formula; method; remark; result
orthorhombic ScSi(001)/orthorhombic TiSi(001) interface, coincidence cell 4; r2SCAN+rVV10; -; "work of separation W_sep 2.06 J m-2; closest atomic contact across the interface 2.29 angstrom; Φ(ScSi) − Φ(TiSi) -0.397 eV"
cubic IrP₃(100)/cubic NaCl(100) interface; r2SCAN+rVV10; -; "work of separation W_sep 0.259 J m-2; closest atomic contact across the interface 3.05 angstrom; interface dipole Δ 0.143 eV"
Pnma CaSc2O4(100) on I-42d AgGaTe2(103); r2SCAN+rVV10; -; "work of separation W_sep 0.688 J m-2; closest atomic contact across the interface 1.88 angstrom; interface dipole Δ -1.78 eV"
hexagonal Mg(0001)/cubic BaZrO₃(100) interface; r2SCAN+rVV10; this method failed a lab check: work of separation; work of separation W_sep 0.753 J m-2
Fm-3m Na2O(111) on F-43m BAs(111)B, fit 2; r2SCAN+rVV10; -; "work of separation W_sep 1.70 J m-2; closest atomic contact across the interface 1.30 angstrom; interface dipole Δ -4.76 eV"
cubic NdSe(100)/cubic LuS(100) interface; r2SCAN+rVV10; -; "work of separation W_sep 0.799 J m-2; closest atomic contact across the interface 2.85 angstrom; Φ(NdSe) − Φ(LuS) 0.241 eV"
cubic SrTiO₃(110)/tetragonal Bi₂O₂Se(103) interface; r2SCAN+rVV10; -; "work of separation W_sep 1.18 J m-2; closest atomic contact across the interface 1.87 angstrom; interface dipole Δ -0.0509 eV"
I4/mmm Bi2O2Te(103) on P4mm BaTiO3(210); r2SCAN+rVV10; -; "work of separation W_sep 1.29 J m-2; closest atomic contact across the interface 1.94 angstrom; interface dipole Δ 0.552 eV"
cubic HoHg(100)/tetragonal BaSe₃(001) interface; r2SCAN+rVV10; this method failed a lab check: work of separation; work of separation W_sep 3.62 J m-2
cubic NdSb(100)/hexagonal AlN(10-10) interface; r2SCAN+rVV10; this method failed a lab check: work of separation; work of separation W_sep 0.972 J m-2
cubic Ag(111)/hexagonal LiNbO₂(0001) interface; r2SCAN+rVV10; this method failed a lab check: work of separation; work of separation W_sep 0.871 J m-2
hexagonal Sr(0001)/hexagonal Zr(0001) interface; r2SCAN+rVV10; -; "work of separation W_sep 1.68 J m-2; closest atomic contact across the interface 3.24 angstrom; Φ(Sr) − Φ(Zr) -1.57 eV"
rhombohedral TlErS₂(0001)/hexagonal CdS(10-10) interface; r2SCAN+rVV10; -; "work of separation W_sep 0.239 J m-2; closest atomic contact across the interface 3.07 angstrom; interface dipole Δ -0.556 eV"
rhombohedral PtCoO₂(0001)/HfO₂(210) [Pca2₁] interface; r2SCAN+rVV10; this method failed a lab check: work of separation; work of separation W_sep 2.73 J m-2
cubic CoAl(110)/cubic PrH₂(110) interface, coincidence cell 2; r2SCAN+rVV10; -; "work of separation W_sep 1.90 J m-2; closest atomic contact across the interface 2.71 angstrom; Φ(CoAl) − Φ(PrH₂) 3.17 eV"
tetragonal Nb₄O₅(101)/hexagonal Mg(10-10) interface; r2SCAN+rVV10; -; "work of separation W_sep 1.84 J m-2; closest atomic contact across the interface 1.95 angstrom; Φ(Nb₄O₅) − Φ(Mg) -0.104 eV"